DFT results

Q: What does LAK give for ordered In0.75Al0.25P0.75Sb0.125As0.125 (Cm, no. 8) (remark: doubtful: it includes the strain energy of another functional's geometry)?
A: The energy of mixing from In3AlP3As and In3AlP3Sb in the Aem2 structure is 3.914 meV/atom.